DFT results

[HSE06] In2Al4PSb5 [P1], neutral Sb vacancy (site 1 of 5), 24-atom cell, from the pure elements (remark: doubtful: it includes the strain energy of another functional's geometry): ΔE_f = 3.45 eV
[PBEsol] willemite-type zinc orthogermanate, neutral V_O center (site 2 of 4), 42-atom supercell, elemental reference states: ΔE_f = 3.79 eV
[PBEsol] Co4AsSb3 [Pmm2], neutral V_Sb center (site 3 of 3), 32-atom supercell, elemental reference states: ΔE_f = 3.01 eV
[MACE-MPA-0 (machine-learned potential)] Co8Cu [I4/mmm], neutral Cu_Co center (next to 10 Co and 2 Cu), Cu-rich case, periodic cell with 27 atoms: ΔE_f = 0.37 eV
[r²SCAN+rVV10] TiTaC [P3m1], neutral Ti_Ta center, 27-atom supercell, elemental reference states (remark: doubtful: it includes the strain energy of another functional's geometry): ΔE_f = -0.04 eV
[HSE06] Ti5C3P2 [R-3m], neutral V_C center (site 1 of 2), 40-atom supercell, elemental reference states (remark: doubtful: it includes the strain energy of another functional's geometry): ΔE_f = 2.52 eV
[r2SCAN] PbCd3S4 [Pm], neutral V_Pb center, 32-atom supercell, elemental reference states: ΔE_f = 2.17 eV
[PBEsol] RhCoAl2 [Fm-3m], neutral Rh vacancy, 32-atom cell, from the pure elements: ΔE_f = 2.13 eV
[vdW-DF3-opt2] SrAu11Cu [P-1], neutral V_Au center (next to 9 Au and 1 Cu), 26-atom supercell, elemental reference states (remark: doubtful: it includes the strain energy of another functional's geometry): ΔE_f = 0.85 eV
[optB86b-vdW] ScInW2O8 [P-3m1], neutral O vacancy (1-fold site), 36-atom cell, from the pure elements (remark: doubtful: it includes the strain energy of another functional's geometry): ΔE_f = 4.91 eV
[PET-OMat-S (machine-learned potential)] Li4Sr3Si2N6 [C2/m], neutral Cu_i center, 45-atom supercell, elemental reference states: ΔE_f = 2.80 eV
[MACE-MPA-0 (machine-learned potential)] Hf2ZrNi4Sb4 [I-42m], neutral V_Ni center, 33-atom supercell, elemental reference states: ΔE_f = 1.37 eV
[PET-OMat-S (machine-learned potential)] Sr14CaMg [P4/mmm], neutral Mg-on-Sr antisite (site 3 of 5), 32-atom cell, from the pure elements: ΔE_f = 0.09 eV
[PBEsol] Ir2Ni4In2C [P4/mmm], neutral V_C center, 36-atom supercell, elemental reference states: ΔE_f = 0.56 eV
[PBEsol] CaCuW2O8 [P-1], neutral Cu_W center, 36-atom supercell, elemental reference states (remark: doubtful): ΔE_f = 10.57 eV
[HSE06] W4Mo [I4/m], neutral V_W center, W-rich case, periodic cell with 25 atoms (remark: doubtful: it includes the strain energy of another functional's geometry): ΔE_f = 4.14 eV
[SevenNet-0 (machine-learned potential)] Ni2Cu5Al [Pbam], neutral Ni vacancy, 32-atom cell, from the pure elements: ΔE_f = 0.99 eV
[r2SCAN] Cd6SSe2Te3 [P-4m2], neutral V_Cd center (site 1 of 3), 24-atom supercell, elemental reference states (remark: doubtful: the cell, or its vacuum, may be too small for this result): ΔE_f = 2.66 eV
[HSE06] Na2SnBr4 [Cmmm], neutral V_Br center (4-fold site), 28-atom supercell, elemental reference states: ΔE_f = 2.84 eV
[r²SCAN+D4] In3AlP2As2 [C2], neutral Cu_i center, 32-atom supercell, elemental reference states (remark: doubtful): ΔE_f = 1.91 eV
[PET-OMat-S (machine-learned potential)] Cd2SSe [P-1], neutral Se vacancy (site 2 of 2), 36-atom cell, from the pure elements: ΔE_f = 1.46 eV
[SevenNet-0 (machine-learned potential)] Mg2ZnGa9 [P4/mmm], neutral V_Mg center, 24-atom supercell, elemental reference states: ΔE_f = 0.47 eV
[HSE06] Sc5Co2Ag [Fmmm], neutral V_Ag center, 32-atom supercell, elemental reference states (remark: doubtful: it includes the strain energy of another functional's geometry): ΔE_f = 1.13 eV
[AM05] MnRh5Se8 [I-4m2], neutral H interstitial, 28-atom cell, from the pure elements (remark: doubtful: it includes the strain energy of another functional's geometry): ΔE_f = -0.43 eV